Simulation summary

Calculations on AlCa4Mn3O10 (Pm) with r²SCAN+U yield a ΔH_f of -2.77 eV per atom. With r²SCAN+U, we obtain for CLi2O7PV (P21) a convex hull distance ΔE_hull of 25 meV atom⁻¹ and a mass per unit volume of 2.79 g cm⁻³. With r²SCAN, we obtain for C2NiU (P4/nmm) a plasma frequency ω_p of 1.84 eV, a root mean square (RMS) electron velocity on the Fermi surface of 2.47 ×10⁵ m/s, a ρ_0 × λ of 41.3 ×10⁻¹⁶ Ω m², a lowest plasma frequency ω_p of 1.29 eV, a largest principal plasma frequency of 2.06 eV and a product of resistivity and electron mean free path along the most favourable axis of 33.4 ×10⁻¹⁶ Ω m². Calculations on HgSe2Zn (Cm) with r²SCAN+rVV10 yield an effective hole mass parallel to b of 0.20 mₑ, an effective mass of holes at 23° to the ab-plane normal of 0.76 mₑ and an effective mass of holes at an angle of 3° to [10−1] of 2.3 mₑ. Calculations on InSc2Se6Tl3 (C2/m) with r²SCAN+rVV10 yield an electric field gradient V_zz at Sc of 0.079 ×10²¹ V/m², an EFG asymmetry parameter η at the Sc site of 0.22, a magnitude of the Sc quadrupole coupling constant of 0.419 MHz, a highest pure quadrupole resonance frequency of scandium of 0.089 MHz, an electric field gradient V_zz at In of -0.32 ×10²¹ V/m² and an EFG asymmetry parameter η at the In site of 0.19. With r²SCAN+U, we obtain for Ra3Mn2RuO9 (R3m) a volume of 14.1 Å3/atom. Calculations on AsC2Ta4Zn (P-6m2) with r²SCAN yield a d_NN(Ta–C) of 2.18 Å, a d_NN(Ta–As) of 2.63 Å and a d_NN(Ta–Zn) of 2.83 Å. Calculations on KNa2SbSe4 (I-42m) with HSE06 yield a theoretical band gap of 2.41 eV. Calculations on Ir2Mg6Pt (P-3m1) with r²SCAN (remark: metallic, and in good metals electrons carry most of the heat) yield a Pugh ratio (K/G) of 1.96, a P-wave velocity V_P of 4.46 km s⁻¹, a shear wave velocity of 2.46 km s⁻¹, a mean acoustic wave velocity of 2.74 km s⁻¹, a Θ_D of 321 K and a glass limit of κ_lat of 0.81 W m-1 K-1. Calculations on O12PtSc6 (R-3) with r²SCAN yield an electric field gradient V_zz at Sc of -5.05 ×10²¹ V/m², an EFG asymmetry parameter η at the Sc site of 0.54, a magnitude of the Sc quadrupole coupling constant of 26.9 MHz and a highest pure quadrupole resonance frequency of scandium of 5.58 MHz. Calculations on BaBr6Ce (Cc) with r²SCAN+rVV10 yield a theoretical band gap of 1.31 eV. Calculations on Cs3I8Mn2Rb (P-3m1) with r²SCAN+U+rVV10 yield an unsigned on-site spin magnetic moment (Mn, w/ SOC) of 4.47 μ_B. Calculations on CaGeIn (P-62m) with r²SCAN yield a bulk elastic modulus of 50 GPa. With r²SCAN+rVV10, we obtain for Bi2Mg (C2/m) an unscreened Drude plasma frequency ħω_p of 5.85 eV, a smallest principal Drude plasma energy ħω_p of 3.05 eV, an energy of the lowest-lying plasmon of 13.05 eV, a −ε_1/ε_2 at 633 nm of 0.24, a solar absorptance at zero transmittance of 32 % and a visible transmittance T_vis at a film thickness of 10 nm of 16 %. With r²SCAN, we obtain for BaAlSi5O2N7 (P1) a magnitude of the Al quadrupole coupling constant of 2.01 MHz and a highest pure quadrupole resonance frequency of aluminum of 0.544 MHz. With r²SCAN, we obtain for Sn6V6Zr (P6/mmm) a shear modulus G of 86.6 GPa, a Young's modulus (Y) of 206 GPa, a transverse contraction ratio of 0.19, a mass per unit volume of 7.76 g cm⁻³, a bulk modulus of elasticity of 111 GPa and an elastic anisotropy index Aᵁ of 0.03. With HSE06, we obtain for Ba4SrFe3O12 (Im-3m) a largest absolute integrated magnetization in any Fe atomic sphere of 3.13 μ_B and a largest absolute integrated magnetization in any O atomic sphere of 0.17 μ_B. With r²SCAN, we obtain for AlCu4Ga (C2/m) a 11 component of the elastic stiffness tensor in Voigt notation of 219 GPa, a 12 component of the elastic stiffness tensor in Voigt notation of 136 GPa, a 13 component of the elastic stiffness tensor in Voigt notation of 85.0 GPa, a 22 component of the elastic stiffness tensor in Voigt notation of 151 GPa, a 23 component of the elastic stiffness tensor in Voigt notation of 143 GPa and a 33 component of the elastic stiffness tensor in Voigt notation of 200 GPa. Calculations on CsLiLaCl5 (C2/c) with r²SCAN+rVV10 yield an electron DOS mass m_de of 42 mₑ, a conduction-band effective DOS at 300 K of 6.9e+21 cm^-3, a gap to the next-higher conduction band of 0.00 eV, a valence-band hole effective mass of 12 mₑ, a hole DOS mass m_dh of 17 mₑ and an effective density of states for holes at T = 300 K of 1.7e+21 cm^-3. Calculations on Mn3O4 (C2/m) with HSE06 yield a theoretical band gap of 2.25 eV. With r²SCAN, we obtain for ScRuIn (Cmcm) a bulk resistivity times mean free path along the axis where the product is largest of 64.0 ×10⁻¹⁶ Ω m². Calculations on ScRhCuSi2 (I-4m2) with r²SCAN yield a shear modulus G of 58.2 GPa, a Young's modulus (Y) of 155 GPa, a transverse contraction ratio of 0.33, a mass per unit volume of 5.94 g cm⁻³, a bulk modulus of elasticity of 148 GPa and an elastic anisotropy index Aᵁ of 0.21. With r²SCAN+rVV10, we obtain for La2CoZnSb (P4/mmm) an electronic density of states at the Fermi level N(E_F) of 0.32 per eV per atom. Calculations on CuPdPt14 (Amm2) with r²SCAN yield a volume of 15.1 Å3/atom. With r²SCAN, we obtain for AuMgPt2 (P4/mmm) a 11 component of the elastic stiffness tensor in Voigt notation of 230 GPa, a 12 component of the elastic stiffness tensor in Voigt notation of 157 GPa, a 13 component of the elastic stiffness tensor in Voigt notation of 145 GPa, a 33 component of the elastic stiffness tensor in Voigt notation of 233 GPa, a 44 component of the elastic stiffness tensor in Voigt notation of 79.0 GPa and a 66 component of the elastic stiffness tensor in Voigt notation of 96.4 GPa. Calculations on Ho2In8Rh (P4/mmm) with r²SCAN yield a reflectance at 450 nm of 64 %, a reflectance at 550 nm of 65 %, a reflectance at 633 nm of 63 % and a reflectance at 650 nm of 64 %. With r²SCAN, we obtain for CuGaNiPt (F-43m) an ε_2^inter(3 eV) of 9.4 and an ε_2^inter(5 eV) of 7.0. With r²SCAN, we obtain for IrLaO6Sb (P312) a net magnetic moment μ of 0.11 μB/atom. Calculations on Sc6Sb5Te (C2/m) with r²SCAN+rVV10 yield a 44 component of the elastic stiffness tensor in Voigt notation of 58.8 GPa, a 55 component of the elastic stiffness tensor in Voigt notation of 58.8 GPa, a 66 component of the elastic stiffness tensor in Voigt notation of 44.9 GPa, a 15 component of the elastic stiffness tensor in Voigt notation of -19.7 GPa, a 25 component of the elastic stiffness tensor in Voigt notation of 19.5 GPa and a 35 component of the elastic stiffness tensor in Voigt notation of -0.3 GPa. With r²SCAN+rVV10, we obtain for Cl5Na4Tl (Immm) a m_e*[100] of 0.50 mₑ and an electron effective mass m_e* along the b direction of 0.97 mₑ. With r²SCAN+U, we obtain for MgNb2V2O8 (C2) a mean Bader charge on magnesium atoms of 1.76 e, a mean Bader charge on niobium atoms of 2.77 e, a mean Bader charge on vanadium atoms of 1.57 e and a mean Bader charge on oxygen atoms of -1.31 e. With r²SCAN+rVV10, we obtain for Br6CsInNa2 (R3) a mean Bader charge on cesium atoms of 0.86 e, a mean Bader charge on sodium atoms of 0.88 e, a mean Bader charge on indium atoms of 1.54 e and a mean Bader charge on bromine atoms of -0.69 e.